Computed values

Q: What does r2SCAN with independent particles and HSE06's gap give for EuSiF₆ (R3̄m, rhombohedral) (gap: HSE06, wavelength: 589, thickness: 500)?
A: The electronic permittivity by independent particles is 2.22.

Q: What does r2SCAN+U with independent particles and r2SCAN+U's gap give for Na₅Co₂F₁₂ (P1, triclinic) (gap: own, wavelength: 589, thickness: 500)?
A: The electronic permittivity by independent particles is 2.54.